Computed values

TASK run on Ga on Hf's site near the interface of amorphous HfO2 on amorphous InGaZn4O7, 3.8 Å into the amorphous HfO2 from interface 1, at a site bonded to 7 O (remark: one site in one model; a metastable level in HSE06; includes a wider rearrangement of the stack; involves a charge at which the stack's own anions bond to each other; not converged with the cell's size; its depth differs with its charge; the same calculation in HSE06 missed its lab check) finished: defect level (+1/0) above EV of a-InGaZn4O7 = 0.90 eV
HISS run on Zn substituting for Al near the a-Al2O3/a-InGaZn4O7 interface, distance to interface 2 = 1.9 Å, in a-Al2O3, O coordination number 5 (remark: one site in one model; a metastable level in HSE06; the glass itself may hold the carrier; not converged with the cell's size; the same calculation in HSE06 missed its lab check) finished: defect level (0/-1) above EV of a-InGaZn4O7 = 0.91 eV